formula & case & method & remark & cluster binding energy per atom with respect to atoms in vacuum (> 0 if bound) [eV] \\
\hline
a 6-atom Nb cluster on bare cubic TaN(100), distorted & lowest form found, unreacted with the surface & DFT (PBEsol) & the same calculation in r2SCAN+rVV10 missed its lab check; rests on an intact structure that is metastable against reacting with the surface; the program warned about an electronic state; a soft, vacancy-free slab, unlike the real crystal & 6.73 \\